First-principles data

phonons at Γ and the response to a field (r²SCAN+rVV10) run on BaCuSiTe3 in Pc finished: DC dielectric constant specified in the AMSET settings = 11.9, effective polar-optical-phonon (POP) energy = 14 meV